Computed values

cubic CuAlF4 (P-43m, no. 215), under 2 GPa; PBEsol (remark: doubtful); hole mass (harmonic mean over directions): 9.198 m_e
rhombohedral BaVF6 (R-3, no. 148); r²SCAN; net magnetic moment: 0.12 μB/atom